Calculated properties

crystal & symmetry & system & functional & remark & result \\
\hline
wurtzite gallium nitride & P6$_3$mc, hexagonal & interstitial hydrogen paired with phosphorus substituting for nitrogen, total spin moment of 1 μB in the 0 charge state and 0 μB in the -1 charge state, with a metastable structure in the -1 charge state & DD-r²SCAN & one charge is never the lowest (negative U); such barriers missed their lab check, and real ones can be far lower & classical electron capture barrier at charge 0 from the configuration coordinate diagram 0.02 eV; Marcus barrier for electron capture in charge state 0 0.00 eV; classical activation energy for hole capture at charge -1, from the CC diagram 1.90 eV; ΔE$_b$ for h⁺ capture (Marcus), initial charge state -1 0.38 eV \\
monoclinic gallium oxide & - & oxygen vacancy paired with hafnium substituting for gallium, with the Ga site 6-coordinated by O (⟨d⟩ = 2.00 Å) and the O site 3-coordinated by Ga (⟨d⟩ = 1.87 Å), net spin moment 1 μ_B at q = +2, 0 μ_B at q = +1, q = +2 metastable & HSE06 & one charge is never the lowest (negative U); the pair isn't bound at some charges; from an extrapolated curve; such barriers missed their lab check, and real ones can be far lower & classical electron capture barrier at charge +2 from the configuration coordinate diagram 0.28 eV \\
hexagonal lanthanum oxide & - & germanium substituting for lanthanum, total spin moment of 1 μB in the 0 charge state and 0 μB in the -1 charge state, with a metastable structure in the 0 charge state & r²SCAN & one charge is never the lowest (negative U); such barriers missed their lab check, and real ones can be far lower & classical electron capture barrier at charge 0 from the configuration coordinate diagram 0.37 eV; Marcus barrier for electron capture in charge state 0 0.39 eV \\
diamond cubic silicon & Fd-3m, cubic & interstitial oxygen paired with substitutional nitrogen, net spin moment: 1 μB for charge 0, 0 μB for charge -1 & HISS & from an extrapolated curve; such barriers missed their lab check, and real ones can be far lower & classical activation energy for hole capture at charge -1, from the CC diagram 0.71 eV \\
zincblende zinc selenide & - & selenium-on-zinc antisite, net spin moment: 0 μB for charge +2, 1 μB for charge +1 & HISS & a lower electronic state was found; the carrier changes its orbital on the way; from an extrapolated curve; such barriers missed their lab check, and real ones can be far lower & classical electron capture barrier at charge +2 from the configuration coordinate diagram 0.57 eV \\
bixbyite In2O3 & Ia-3 & Se on O's site, net spin 1 μB at charge +3 and 0 μB at charge +2, in a metastable form at charge +2 & DD-r²SCAN & it has rearranged away from the named sites; one charge is never the lowest (negative U); the host also self-traps holes; such barriers missed their lab check, and real ones can be far lower & classical activation energy for hole capture at charge +2, from the CC diagram 0.06 eV; ΔE$_b$ for h⁺ capture (Marcus), initial charge state +2 0.02 eV \\
cubic yttrium oxide & Ia-3, cubic & native oxygen interstitial, total spin moment of 0 μB in the 0 charge state and 1 μB in the -1 charge state, with a metastable structure in the 0 charge state & HSE06 & a lower electronic state was found; one charge is never the lowest (negative U); one vibration describes it poorly; such barriers missed their lab check, and real ones can be far lower & classical electron capture barrier at charge 0 from the configuration coordinate diagram 0.12 eV \\
monoclinic hafnium oxide & P2$_1$/c, monoclinic & interstitial lithium paired with strontium substituting for hafnium, total spin moment of 1 μB in the 0 charge state and 0 μB in the -1 charge state, with a metastable structure in the -1 charge state & DD-r²SCAN & one charge is never the lowest (negative U); the host also self-traps holes; from an extrapolated curve; such barriers missed their lab check, and real ones can be far lower & classical activation energy for hole capture at charge -1, from the CC diagram 0.00 eV; ΔE$_b$ for h⁺ capture (Marcus), initial charge state -1 0.00 eV \\
4H-silicon carbide & - & silicon vacancy paired with a carbon-on-silicon antisite, hk configuration on the Si sublattice, M = 0 μB (q = 0) and 1 μB (q = -1), metastable geometry in the -1 charge state & HISS & the spin is unsure; may be a broken-symmetry spin state; from an extrapolated curve; such barriers missed their lab check, and real ones can be far lower & classical activation energy for hole capture at charge -1, from the CC diagram 1.62 eV \\
quartz (silica) & P3$_2$21, trigonal & interstitial copper paired with carbon substituting for oxygen, net spin moment: 1 μB for charge +2, 2 μB for charge +1 & HSE06 & may be a broken-symmetry spin state; the spin is unsure; one vibration describes it poorly; such barriers missed their lab check, and real ones can be far lower & classical activation energy for hole capture at charge +1, from the CC diagram 0.01 eV; ΔE$_b$ for h⁺ capture (Marcus), initial charge state +1 0.00 eV \\
beta-silicon nitride & - & nitrogen vacancy paired with phosphorus substituting for silicon, N site, CN = 3 (Si), d$_{avg}$ = 1.74 Å, M = 0 μB (q = 0), 1 μB (q = -1) & HISS & one charge is never the lowest (negative U); such barriers missed their lab check, and real ones can be far lower & classical electron capture barrier at charge 0 from the configuration coordinate diagram 0.11 eV; Marcus barrier for electron capture in charge state 0 0.07 eV \\
rutile titanium dioxide & P4$_2$/mnm, tetragonal & rhodium substituting for titanium, magnetic moment 2 μB in charge state +1 and 1 μB in charge state 0, metastable configuration in charge states +1 and 0 & r²SCAN & depends on the cell's size; such barriers missed their lab check, and real ones can be far lower & classical electron capture barrier at charge +1 from the configuration coordinate diagram 0.66 eV; Marcus barrier for electron capture in charge state +1 0.68 eV \\